Calculated properties

Task: estimate the r²SCAN result for Ag3AuF8 (space group C222).
Answer: electrons per atom (filled shells, Ag 4d) 9.5, band centre from the Fermi level (filled shells, Ag 4d) -2.26 eV, electrons per atom (filled shells, Au 5d) 8.6, band centre from the Fermi level (filled shells, Au 5d) -4.02 eV, electrons per atom (filled shells, F 2p) 5.6 and band centre from the Fermi level (filled shells, F 2p) -3.91 eV

Task: estimate the r²SCAN+rVV10 result for PdSBrCl (space group P-1, No. 2).
Answer: electrons per atom (filled shells, Cl 3p) 5.4 and band centre from the valence band top (filled shells, Cl 3p) -3.07 eV

Task: estimate the r²SCAN result for Mo2Ru5AlB2 (space group P4/mbm, No. 127).
Answer: electrons per atom (filled shells, Mo 4d) 4.9, band centre from the Fermi level (filled shells, Mo 4d) -2.98 eV, electrons per atom (filled shells, Ru 4d) 7.3, band centre from the Fermi level (filled shells, Ru 4d) -3.23 eV, electrons per atom (filled shells, Al 3p) 2.1 and band centre from the Fermi level (filled shells, Al 3p) -3.77 eV

Q: What does r²SCAN+rVV10 give for C14H14S2 (space group P21/c)?
A: The electrons per atom (filled shells, C 2p) is 3.1, the electrons per atom (filled shells, H 1s) is 0.7, the band centre from the valence band top (filled shells, H 1s) is -6.05 eV, the electrons per atom (filled shells, S 3p) is 4.1 and the band centre from the valence band top (filled shells, S 3p) is -3.08 eV.

Q: What does r²SCAN give for Ag5Ga3 (space group Pmm2)?
A: The electrons per atom (filled shells, Ag 4d) is 9.8, the band centre from the Fermi level (filled shells, Ag 4d) is -5.12 eV, the electrons per atom (filled shells, Ga 4s) is 1.3, the band centre from the Fermi level (filled shells, Ga 4s) is -6.04 eV, the electrons per atom (filled shells, Ga 4p) is 2.2 and the band centre from the Fermi level (filled shells, Ga 4p) is -4.14 eV.

Q: What does r²SCAN give for BaIn4Sn3 (space group P4/mmm, No. 123)?
A: The electrons per atom (filled shells, Ba 5p) is 6.0, the band centre from the Fermi level (filled shells, Ba 5p) is -14.71 eV, the electrons per atom (filled shells, In 5s) is 1.3, the band centre from the Fermi level (filled shells, In 5s) is -5.30 eV, the electrons per atom (filled shells, In 5p) is 1.9 and the band centre from the Fermi level (filled shells, In 5p) is -3.40 eV.

Task: estimate the r²SCAN+U result for BiFeO3 (space group C2/m, No. 12).
Answer: electrons per atom (filled shells, O 2p) 5.1 and band centre from the valence band top (filled shells, O 2p) -2.70 eV

Q: What does r²SCAN give for Mg13Ir3 (space group R-3c, No. 167)?
A: The electrons per atom (filled shells, Ir 5d) is 8.8 and the band centre from the Fermi level (filled shells, Ir 5d) is -2.30 eV.